| Crystal | Symmetry | System | lab value | Method | Remark | Result |
|---|---|---|---|---|---|---|
| ordered SrHf0.5Zr0.5O3 | Fm-3m | holes in the valence band | - | HSE06 + spin-orbit coupling | - | absolute Seebeck coefficient S(T = 600 K) at doping level N = 1e+18 cm⁻³ 805 μV/K; absolute Seebeck coefficient S(T = 600 K) at doping level N = 1e+19 cm⁻³ 607 μV/K; absolute Seebeck coefficient S(T = 600 K) at doping level N = 1e+20 cm⁻³ 409 μV/K; absolute Seebeck coefficient S(T = 600 K) at doping level N = 1e+21 cm⁻³ 215 μV/K |
| LuAlO3 perovskite | - | - | LuAlO3 (orthorhombic, Pnma): static permittivity 12 (film, accumulation capacitance) | r2SCAN meta-GGA | - | static dielectric constant ε_0 16 |
| BPS4 | I222 | 600 K | - | r²SCAN+rVV10 | - | 3rd-order/2nd-order force ratio in percent for thermal displacements with classical statistics 21; percentage contribution of four-phonon processes to the scattering of heat-carrying phonons 30; percentage contribution of tunneling to thermal conductivity 4 |
| CsAuF6 | R-3 | holes in the valence band | - | r²SCAN + spin-orbit coupling | The holes are so heavy that they may hop rather than move in bands, which the calculation assumes | absolute Seebeck coefficient S(T = 600 K) at doping level N = 1e+18 cm⁻³ 818 μV/K; absolute Seebeck coefficient S(T = 600 K) at doping level N = 1e+19 cm⁻³ 619 μV/K; absolute Seebeck coefficient S(T = 600 K) at doping level N = 1e+20 cm⁻³ 421 μV/K; absolute Seebeck coefficient S(T = 600 K) at doping level N = 1e+21 cm⁻³ 220 μV/K |
| BaMg2InGa | I4mm | - | - | r2SCAN meta-GGA | - | ħω_ph at 50% of cumulative ρ(77 K) 10 meV |
| Hg2SnSiAs4 | I-4 | - | - | r²SCAN+rVV10 | - | calculated electronic band gap E_g with SOC included 0.00 eV |
| monoclinic PrAl3(BO3)4 | - | - | - | r2SCAN meta-GGA | - | Δa/a_0 in percent at a ΔV/V_0 of 1% 0.39; relative change in lattice constant b (%) for a volume expansion of 1% 0.20; percentage lattice strain Δc/c at 1% volume dilatation 0.49 |
| CaLa2PtO6 | P21/c | 600 K | - | r2SCAN meta-GGA | - | grain-interior phonon thermal conductivity parallel to a at 100 nm grain size 1.6 W/mK; b-axis κ_ph within one 100 nm crystallite 1.5 W/mK; c-axis lattice thermal conductivity of a single 100 nm grain 1.6 W/mK |